## inverse Heusler Fe$_{2}$CoSi (space group F$\bar{4}$3m), (100) facet, FeCo-terminated, with FeSi beneath
r2SCAN results
vacuum work function: 3.93 eV

## TbZrSb (space group I4/mmm), (101) facet, terminated by half a plane of Tb, with Zr beneath
r²SCAN+rVV10 results
vacuum work function: 3.38 eV

## La$_{3}$Cu (space group Cmcm), (021) facet, La-terminated, with LaCu beneath
r2SCAN results
vacuum work function: 2.71 eV

## ZrFe$_{6}$P$_{4}$ (space group P$\bar{6}$m2), (10$\bar{1}$0) facet, terminated by half a plane of Fe, with 2 P beneath
r2SCAN results
vacuum work function: 4.01 eV